AlAs (F-43m) with Be on 3.12% of the Al sites (6.8×10²⁰ cm⁻³), periodic array of neutral dopants, at the undoped r2SCAN lattice, no spin-orbit coupling; HSE06 on r2SCAN geometries (remark: this method missed its lab check); optical m* (undoped host, RBA, same hole density p) 0.531 m_e; unscreened plasma frequency ħω_p (rigid-band model of the undoped host, same hole density) 1.33 eV
bulk GaP (F-43m) in which 1.56% of the phosphorus sites are occupied by selenium (impurity density 3.9×10²⁰ cm⁻³), periodic array of neutral dopants, at the undoped r2SCAN lattice, no spin-orbit coupling; LAK on r2SCAN geometries (remark: the same calculation in HSE06 missed its lab check; the sampled k-points may miss some valleys); electron optical effective mass (undoped host, same electron concentration, jellium background) 0.401 m_e; unscreened free-carrier plasma energy of the undoped crystal with as many electrons and a uniform neutralising background 1.15 eV
Be-doped InAlP2 (P-4m2, 3.12% of In sites substituted, 3.4×10²⁰ cm⁻³), ordered alloy, periodic array of neutral dopants, at the undoped r2SCAN lattice, no spin-orbit coupling; r²SCAN (remark: the same calculation in HSE06 missed its lab check); optical m* (undoped host, RBA, same hole density p) 0.589 m_e; unscreened plasma frequency ħω_p (rigid-band model of the undoped host, same hole density) 0.893 eV
BAs (F-43m) with C on 3.12% of the As sites (1.1×10²¹ cm⁻³), periodic array of neutral dopants, at the undoped r2SCAN lattice, no spin-orbit coupling; TASK on r2SCAN geometries (remark: the same calculation in HSE06 missed its lab check); optical m* (undoped host, RBA, same hole density p) 0.311 m_e; unscreened plasma frequency ħω_p (rigid-band model of the undoped host, same hole density) 2.25 eV
Be-doped BP (F-43m, 6.25% of B sites substituted, 2.7×10²¹ cm⁻³), periodic array of neutral dopants, at the undoped r2SCAN lattice, no spin-orbit coupling; r²SCAN (remark: the same calculation in HSE06 missed its lab check); optical m* (undoped host, RBA, same hole density p) 0.446 m_e; unscreened plasma frequency ħω_p (rigid-band model of the undoped host, same hole density) 2.88 eV
P4̅m2 InAlP2 with C at 6.8×10²⁰ cm⁻³ on 3.12% of P sites, ordered alloy, periodic array of neutral dopants, at the undoped r2SCAN lattice, no spin-orbit coupling; LAK on r2SCAN geometries (remark: the same calculation in HSE06 missed its lab check); optical m* (undoped host, RBA, same hole density p) 0.700 m_e; unscreened plasma frequency ħω_p (rigid-band model of the undoped host, same hole density) 1.16 eV
Be-doped cubic BN (F-43m) with 1.56% of the B sites substituted (1.3×10²¹ cm⁻³), periodic array of neutral dopants, at the undoped r2SCAN lattice, no spin-orbit coupling; TASK on r2SCAN geometries (remark: the same calculation in HSE06 missed its lab check); optical m* (undoped host, RBA, same hole density p) 0.672 m_e; unscreened plasma frequency ħω_p (rigid-band model of the undoped host, same hole density) 1.65 eV
Te-doped GaP (F-43m, 6.25% of P sites substituted, 1.5×10²¹ cm⁻³), periodic array of neutral dopants, at the undoped r2SCAN lattice, no spin-orbit coupling; r²SCAN (remark: the same calculation in HSE06 missed its lab check); m*_opt (undoped host, rigid bands, same electron concentration) 0.402 m_e; bare plasma frequency ωp of the pristine host under rigid-band n-type doping to the same carrier density 2.30 eV
Sb-doped Si3Ge (P-4m2, 1.04% of Si sites substituted, 3.8×10²⁰ cm⁻³), ordered alloy, periodic array of neutral dopants, site beside 2 Si and 2 Ge, at the undoped r2SCAN lattice, site symmetry mm2, no spin-orbit coupling; HSE06 on r2SCAN geometries (remark: this method missed its lab check; another form is close in energy, and other methods may prefer it; the sampled k-points may miss some valleys); electron optical effective mass (undoped host, same electron concentration, jellium background) 0.419 m_e; unscreened free-carrier plasma energy of the undoped crystal with as many electrons and a uniform neutralising background 1.11 eV
Se-doped cubic BN (F-43m) with 1.56% of the N sites substituted (1.3×10²¹ cm⁻³), periodic array of neutral dopants, at the undoped r2SCAN lattice, no spin-orbit coupling; r²SCAN (remark: the same calculation in HSE06 missed its lab check); m*_opt (undoped host, rigid bands, same electron concentration) 0.417 m_e; bare plasma frequency ωp of the pristine host under rigid-band n-type doping to the same carrier density 2.10 eV
V-doped 2H-MoSe2 (P63/mmc) with 4.17% of Mo sites substituted (6.7×10²⁰ cm⁻³), bulk layered crystal, periodic array of neutral dopants, at the undoped r2SCAN+rVV10 lattice, no spin-orbit coupling; TASK on r2SCAN+rVV10 geometries (remark: the same calculation in HSE06 missed its lab check; the sampled k-points may miss some valleys); optical mass of the pristine host at the same hole density with compensating jellium 0.951 m_e; unscreened plasmon energy of the undoped host at matched hole density in a homogeneous neutralizing background 0.988 eV
bulk GaP (F-43m) in which 1.56% of the phosphorus sites are occupied by carbon (impurity density 3.9×10²⁰ cm⁻³), periodic array of neutral dopants, at the undoped r2SCAN lattice, no spin-orbit coupling; LAK on r2SCAN geometries (remark: the same calculation in HSE06 missed its lab check); optical m* (undoped host, RBA, same hole density p) 0.473 m_e; unscreened plasma frequency ħω_p (rigid-band model of the undoped host, same hole density) 1.06 eV